Crystal; System; Functional; Remark; Result
Mg segregated to the coincidence interface between Cu(111) and C-terminated 3C-SiC(-1-1-1); substitutional at the Cu site under greatest compression, 0.72 nm² per solute, 13:9 supercell matching, rotation 13.9°, in-plane strain in SiC of -1.4% and -1.4%; r²SCAN; "not checked against measurements; an idealized interface, with no sites tried inside the SiC"; segregation energy from a substitutional site in bulk Cu (negative if bound) 0.02 eV
F at the Cu(111)/TaN(0001) coincidence interface with N-terminated WC-type TaN; most stable interstitial site, one solute atom per 0.66 nm², matched at 4:3 surface cells, rotated by 30°, TaN strained by -0.6% and -0.6%; r²SCAN; "not checked against measurements; an idealized interface, with no sites tried inside the TaN"; segregation energy from a substitutional site in bulk Cu (negative if bound) 0.74 eV
Zn at the Σ27 (115)[1-10] symmetric tilt grain boundary in fcc Cu; one solute atom per 1.00 nm²; r²SCAN; this method missed its lab check; segregation energy from a substitutional site in bulk Cu (negative if bound) (most stable site) -0.10 eV
Fe at the Cu(111)/TiN(111) coincidence interface with Ti-terminated TiN; solute coverage 1 atom per 0.66 nm², 4:3 coincidence cell, 30° rotation, TiN strained -2.4% and -2.4%; GGA-PBEsol; "not checked against measurements; an idealized interface, with no sites tried inside the TiN"; segregation energy from a substitutional site in bulk Cu (negative if bound) (most stable site) -0.38 eV
Mn at the coincidence interface of Cu(111) with two sheets of 2H-MoS2; one solute atom per 1.04 nm², matched at 19:12 surface cells, rotated by 6.6°, MoS2 strained by -0.2% and -0.2%; r2SCAN+rVV10; "not checked against measurements; an idealized interface, with no sites tried inside the MoS2"; segregation energy from a substitutional site in bulk Cu (negative if bound) (most stable site) -0.05 eV
Sc at the Cu(111)/β-Si3N4(0001) coincidence interface; solute coverage 1 atom per 0.50 nm², 9:1 coincidence cell, 0° rotation, Si3N4 strained -0.3% and -0.3%; RPBE; "not checked against measurements; an idealized interface, with no sites tried inside the Si3N4"; segregation energy from a substitutional site in bulk Cu (negative if bound) (most stable site) -1.45 eV
germanium at the commensurate interface between Cu(111) and the Ta-terminated (0001) surface of trigonal Ta2N; solute coverage 1 atom per 0.72 nm², 13:9 coincidence cell, 13.9° rotation, Ta2N strained -1.2% and -1.2%; r²SCAN; "not checked against measurements; an idealized interface, with no sites tried inside the Ta2N"; segregation energy from a substitutional site in bulk Cu (negative if bound) (most stable site) -0.33 eV
Zr at the coincidence interface of Cu(111) with Ti(0001); one solute atom per 0.66 nm², matched at 4:3 surface cells, rotated by 30°, Ti strained by -0.6% and -0.6%; RPBE; "not checked against measurements; an idealized interface, with no sites tried inside the Ti"; segregation energy from a substitutional site in bulk Cu (negative if bound) (most stable site) -0.14 eV